| compound | case | theory | remark | result |
|---|---|---|---|---|
| NP-LaPdSn | relaxed using the r2SCAN functional, b the shortest axis and c the longest | r²SCAN + Boltzmann transport with a constant mean free path | this method missed its lab check | low-field Hall coefficient R$_0$ for H ∥ a at T = 295 K 5.54 ×10⁻¹⁰ m³/C; ordinary low-field Hall coefficient R$_H$ for B ∥ b at 295 K (negative for electrons) -4.67 ×10⁻¹⁰ m³/C; R$_H$ (ordinary, B → 0, B ∥ c, T = 295 K, negative if electron-like) 4.06 ×10⁻¹⁰ m³/C; ordinary R$_H$ at 295 K (low-field limit, directional average, negative if electron-like) 1.65 ×10⁻¹⁰ m³/C |
| a parallel bilayer of GaSe-type AlS on H-MoTe2 sliding from AbA BccB to AbA CaaC stacking | sites lettered from the bottom, anions in capitals, strained to a common lattice | r²SCAN+rVV10 | not checked against measurements | in-plane lattice constant 3.547 Å; biaxial strain of the H-MoTe2 layer 0.3 %; biaxial strain of the GaSe-type AlS layer -0.28 %; change in the electrostatic potential jump, upper minus lower vacuum -3.9 mV; 2D switchable OOP polarization (half the absolute change in dipole moment per area) 0.017 pC/m; interlayer binding energy (in AbA BccB stacking) 17.23 meV/Å² |
| the reaction CH3NC* → CH3N* + C* on Al-terminated γ-TiAl(110) | - | harmonic transition-state theory on RPBE//rev-vdW-DF2 | - | log10 of the forward rate constant in s⁻¹ at 200 °C 3.8; log10 of the forward rate constant in s⁻¹ at 300 °C 5.4; log10 of the forward rate constant in s⁻¹ at 400 °C 6.5; log10 of the reverse rate constant in s⁻¹ at 300 °C, per site at unit coverages 0.0 |
| gas-phase reaction CH3CH2CH2CH2CH3 → CH3CH2CH2 + C2H5 | - | a collision-limit estimate on PBE0-D3(BJ) with Lindemann falloff | not checked against measurements | log10 of the upper limit to the rate constant in s⁻¹ at 300 °C in 100 Pa of N$_2$ -11.2 |